ordered Na0.5Li0.5GaS2 (I-4, no. 82); r2SCAN; crystal density: 2.86 g/cm3; decomposition energy ΔEd (compound minus competing phases): 20 meV atom⁻¹; cohesive energy: 3.66 eV/atom
protactinium rhodium phosphide (PaRhP) (P-6m2, no. 187); r2SCAN; crystal density: 11.15 g/cm3; decomposition energy ΔEd (compound minus competing phases): -76 meV atom⁻¹; cohesive energy: 6.33 eV/atom; density of states at the Fermi level: 0.73 per eV per atom
Ca2Au (I4/mmm); PBEsol; crystal density: 5.46 g/cm3; density of states at the Fermi level: 0.55 per eV per atom
tin sulfide (SnS2) (I-42d, no. 122); r2SCAN+rVV10; crystal density: 3.74 g/cm3; decomposition energy ΔEd (compound minus competing phases): 108 meV atom⁻¹; cohesive energy: 3.62 eV/atom [experiment: SnS2 (P-3m1): density = 4.5 g/cm³ (288 to 298 K), cohesive energy = 3.49 eV per atom (heats of formation)]
needle-like SrHfSe3 (Pnma, no. 62); r2SCAN+rVV10; crystal density: 6.56 g/cm3; decomposition energy ΔEd (compound minus competing phases): 2 meV atom⁻¹; cohesive energy: 5.23 eV/atom
silver bismuth oxide (Ag3BiO3) (I4_1, no. 80); r2SCAN; crystal density: 8.62 g/cm3; decomposition energy ΔEd (compound minus competing phases): 3 meV atom⁻¹; cohesive energy: 3.34 eV/atom
tetragonal BiOCl; r2SCAN+D4; crystal density: 7.70 g/cm3 [experiment: density = 7.72 g/cm³ (tetragonal, 298 K)]
CaMgGa (P-62m); r2SCAN; crystal density: 3.07 g/cm3; decomposition energy ΔEd (compound minus competing phases): -19 meV atom⁻¹; cohesive energy: 2.61 eV/atom; density of states at the Fermi level: 0.50 per eV per atom
thorium vanadium boride (ThVB4) (Pbam, no. 55); r2SCAN; crystal density: 8.19 g/cm3; decomposition energy ΔEd (compound minus competing phases): -3 meV atom⁻¹; cohesive energy: 6.61 eV/atom; density of states at the Fermi level: 0.09 per eV per atom
intermetallic Pa2Re3Al9 (Cmcm, no. 63); r2SCAN; crystal density: 8.84 g/cm3; decomposition energy ΔEd (compound minus competing phases): 17 meV atom⁻¹; cohesive energy: 5.15 eV/atom; density of states at the Fermi level: 0.32 per eV per atom
ordered TaO2I0.5Cl0.5 (Amm2, no. 38); r2SCAN+rVV10; crystal density: 7.02 g/cm3; decomposition energy ΔEd (compound minus competing phases): 9 meV atom⁻¹; cohesive energy: 6.38 eV/atom
PbICl (Pnma); rev-vdW-DF2; crystal density: 6.76 g/cm3; decomposition energy ΔEd (compound minus competing phases): -2 meV atom⁻¹
Sc2Nb6C7 (P4332), no spin; r2SCAN; crystal density: 6.57 g/cm3; cohesive energy: 7.43 eV/atom; density of states at the Fermi level: 0.268 per eV per atom
lithium titanium oxide (LiTiO2) (I4_1/amd, no. 141); PBEsol; crystal density: 4.25 g/cm3; density of states at the Fermi level: 0.29 per eV per atom [experiment: LiTiO2 (Fm-3m): density = 3.8 g/cm³ (powder, cubic, disordered Li and Ti)]
zirconium tin oxide (Zr2SnO5) (P2_1/c, no. 14); r2SCAN; crystal density: 5.92 g/cm3; cohesive energy: 6.74 eV/atom
CdSO4 (Cmcm, no. 63); r2SCAN+D4; crystal density: 4.46 g/cm3; decomposition energy ΔEd (compound minus competing phases): 6 meV atom⁻¹ [experiment: CdSO4 (Pmn21): density = 4.691 g/cm³ (293 K)]
intermetallic LiYb2Pt2 (Immm, no. 71); r2SCAN; crystal density: 12.27 g/cm3; decomposition energy ΔEd (compound minus competing phases): -11 meV atom⁻¹; cohesive energy: 4.41 eV/atom; density of states at the Fermi level: 1.77 per eV per atom
scandium cobalt boride (ScCo3B2) (P6/mmm, no. 191); r2SCAN; crystal density: 6.69 g/cm3; decomposition energy ΔEd (compound minus competing phases): 9 meV atom⁻¹; cohesive energy: 5.56 eV/atom; density of states at the Fermi level: 0.34 per eV per atom
lithium platinum phosphide (Li2PtP) (P-6m2, no. 187); r2SCAN; crystal density: 6.76 g/cm3; decomposition energy ΔEd (compound minus competing phases): 14 meV atom⁻¹; density of states at the Fermi level: 0.28 per eV per atom
M'-LuTaO4 (P2/c); r2SCAN; crystal density: 9.73 g/cm3; decomposition energy ΔEd (compound minus competing phases): -63 meV atom⁻¹ [experiment: LuTaO4 (phase not stated): density = 9.75 g/cm³]
Ba2CaHg2 (P4/mbm); r2SCAN+rVV10; crystal density: 6.30 g/cm3; decomposition energy ΔEd (compound minus competing phases): 52 meV atom⁻¹; cohesive energy: 2.09 eV/atom; density of states at the Fermi level: 0.93 per eV per atom
CaTiOF4 (C2/c); r2SCAN; crystal density: 3.06 g/cm3; cohesive energy: 5.71 eV/atom
calcium technetium phosphide (CaTc2P2) (I4/mmm, no. 139); PBEsol; crystal density: 6.14 g/cm3; density of states at the Fermi level: 0.69 per eV per atom
thorium beryllium boride (ThBeB) (P-6m2, no. 187); r2SCAN; crystal density: 8.95 g/cm3; decomposition energy ΔEd (compound minus competing phases): 114 meV atom⁻¹; cohesive energy: 5.53 eV/atom; density of states at the Fermi level: 0.48 per eV per atom